Simulation summary

The ligand transfer F* + AlCl(CH3)2 → CH3* + AlFCl(CH3), which hands CH3 to a top Al atom (originally bonded to 6 F; already with 2 CH3 in place of as many F) on alpha-AlF$_{3}$ (01-12), 6-fold coordinated site (1.92 nm² cell) was studied in r²SCAN+rVV10, where its zero-point correction to the adsorption energy before reaction equals 0.03 eV.
Within r²SCAN+rVV10, the etch step (*Ge)2(*GeI)GeI + I(g) → (*Ge)2GeI2 + *GeI• (I• breaking the Ge-Ge dimer bond) on mono-I-terminated Ge(100)-(2×1) (one I bonded to each dimer atom) (1.28 nm² cell) (remark: without the halogen atom's spin-orbit coupling) is found to have a zero-point correction to the adsorption energy before reaction of 0 eV.